{"formula": "Mn₂NF", "sg": "R3̄m", "case": "oxygen-for-fluorine substitution (O_F), 1/7 substitution", "xc": "PBE", "remark": "not the ground state", "lattice constant a [Å]": 3.075, "lattice constant c [Å]": 15.80, "mean distance from the doped site to its 6 nearest neighbours [Å]": 2.270, "change in volume per atom [%]": 1.246}
{"formula": "(010) ordered In₀.₄Ga₀.₂Al₀.₄As surface", "sg": "Cm", "case": "slab thickness = 8.3 Å", "xc": "HSE06@PBE", "computed band gap [eV]": 1.78}
{"formula": "FeCo₂NiB₄", "sg": "Amm2", "case": "neutral boron monovacancy (V_B) (next to 2 B, 3 Co, 2 Fe and 2 Ni), supercell of 24 atoms", "xc": "PBEsol", "density of states within about 0.4 eV of the Fermi level [states/eV per atom]": 0.637, "spin polarisation near the Fermi level [%]": -10.03, "net spin moment of the cell [μB]": 1.565, "largest spin moment on one atom [μB]": 0.599}
{"formula": "(0001) beta-silicon nitride surface", "sg": "P6₃/m", "case": "slab thickness = 7.3 Å", "experiment": "bulk Si3N4 (γ, spinel, Fd-3m): band gap = 5.05 eV", "xc": "PBEsol", "computed smallest direct gap [eV]": 1.717}